DFT results

## amorphous InGaZnO4, reaction Ga-O + H2 → Ga-H + H-O of one molecule with one Ga-O bond, at one 1.84 Å bond picked for a low product, with the attacked Ga bonded to 4 O, and the leaving O to 2 Ga and 1 Zn at angles of 89° and 96° to the bond, with the molecule beside it, before it reacts
r2SCAN+rVV10 results
remark: a learned potential made the glass
net charge on the attacked Ga by Bader partitioning: 1.88 e
q_Bader(leaving O): -1.29 e
Bader charge on the attacking H atom of the molecule: -0.01 e
Bader charge on the transferred H atom: 0.00 e

## reaction Al(C2H5)2(Cp)* → Al(C2H5)(Cp)* + C2H5* on Al-terminated RuAl(100)
harmonic transition-state theory on rev-vdW-DF2 results
remark: this method missed its lab check on barriers
log₁₀ of the forward rate constant kf (s⁻¹) at 200 °C: 4.6
log₁₀ of the forward rate constant kf (s⁻¹) at 300 °C: 6.1
log₁₀ of the forward rate constant kf (s⁻¹) at 400 °C: 7.1
log10 of the site-normalized backward rate constant in s⁻¹ at unit coverages, 300 °C: 6.3
log₁₀ of the surface reaction probability per collision from the gas phase at 300 °C: 0.0

## amorphous In-Ga-Zn oxide (In:Ga:Zn = 1:3:2), O atom (neighbours Ga at 1.88 Å (which has 4 O), Ga at 1.93 Å (5 O), Zn at 1.93 Å (4 O)), defect-free, quenched sample 1
HSE06 ΔSCF on r2SCAN geometries results
remark: not checked against measurements; a learned potential made the glass
O 1s binding energy relative to the average for oxygen in the defect-free film: 0.46 eV

## gaseous AlH2(NEt2)⁺, doublet, cation of: (diethylamido)dihydridoaluminium
ωB97X-D3(BJ) results
ZPE: 4.164 eV

## free-standing α-Al2O3(11-20) slab (corundum, R-3c) with 6 cation layers, indexed on a 4.8 × 4.8 × 13.0 Å cell, at -2% biaxial strain, bare
r2SCAN+rVV10 results
remark: not checked against measurements
in-plane normal stress of the equally strained bulk along the 5.01 Å lattice vector (positive in tension): -12.47 GPa
σyy of the identically strained bulk (in-plane y ⊥ 5.01 Å lattice vector, tensile > 0): -11.47 GPa
magnitude of the in-plane shear stress along the 5.01 Å cell edge in the bulk crystal at the same strain: 0.18 GPa
surface stress along the 5.01 Å cell edge (tensile positive): 4.24 N/m
surface stress σs perpendicular to the 5.01 Å cell vector (negative if compressive): 7.73 N/m
surface shear stress magnitude along the 5.01 Å cell vector: 0.66 N/m

## coherently strained Pt on Zr(0001), 1 monolayer
r2SCAN+rVV10 results
remark: the slab's magnetism may be an artefact
surface work function: 4.41 eV
nearest-neighbour distance between first-layer atoms and substrate Zr atoms: 2.65 Å
absolute Hirshfeld spin moment per atom of the top layer: 0.00 μB
surface d-band center vs. EF, top layer: -2.51 eV

## Si2N2O (Cmc21), B on the Si site (B_Si), charge +1, spin 1, about C1 symmetry, nucleus: B with 1 O at 1.42 Å and 3 N at 1.53 to 1.65 Å, part of the defect, 1.63 Å from the atom with the most spin
HSE06 hybrid DFT results
remark: in a test radical the isotropic part was over 25% off the all-electron value
A(¹¹B) principal value (smallest in magnitude): -14.0 MHz
intermediate-magnitude principal value of A(¹¹B): -16.1 MHz
principal ¹¹B hyperfine coupling constant with the largest absolute value: -17.1 MHz
core contribution to A_iso(¹¹B): 1.80 MHz

## P_W defect 5.1 Å beneath the Si-terminated surface of tetragonal WSi2(112)
rev-vdW-DF2 results
height of the phosphorus atom over the uppermost atoms of the pristine surface: -4.94 Å
P off-centering distance: 0.67 Å
distance between P and the closest Si atom: 2.27 Å
distance between P and the closest W atom: 2.75 Å
net charge on phosphorus (Bader partitioning): -0.84 e
max. host atom displacement: 0.31 Å